Y3CuSiS7 (P63) by BSE on r2SCAN => linear dichroism in S K-edge XAS 0.02 Mb, E_CBM − E_peak for the first S K-edge XANES peak (BSE) -2.1 eV
ordered SnTe₀.₇₅S₀.₂₅ (#31) by BSE on r2SCAN => linear dichroism in S K-edge XAS 0.06 Mb, E_CBM − E_peak for the first S K-edge XANES peak (BSE) -1.4 eV
CdZn3S4 (I-42m) by BSE on r2SCAN => linear dichroism in S K-edge XAS 0.02 Mb, E_CBM − E_peak for the first S K-edge XANES peak (BSE) -1.1 eV
GeSeS (I212121) by BSE on r2SCAN => linear dichroism in S K-edge XAS 0.21 Mb, E_CBM − E_peak for the first S K-edge XANES peak (BSE) 0.9 eV
Ga₂CuAsS₂ (#119) by BSE on r2SCAN => linear dichroism in S K-edge XAS 0.11 Mb, E_CBM − E_peak for the first S K-edge XANES peak (BSE) -0.9 eV
AgAsS (#62) by BSE on r2SCAN => linear dichroism in S K-edge XAS 0.38 Mb, E_CBM − E_peak for the first S K-edge XANES peak (BSE) -0.6 eV
K2Sn2S5 (C2/c) by BSE on r2SCAN => linear dichroism in S K-edge XAS 0.39 Mb, E_CBM − E_peak for the first S K-edge XANES peak (BSE) 1.0 eV
ZnCu₂GeTe₂S₂ (#5) by BSE on r2SCAN => linear dichroism in S K-edge XAS 0.37 Mb, E_CBM − E_peak for the first S K-edge XANES peak (BSE) 0.1 eV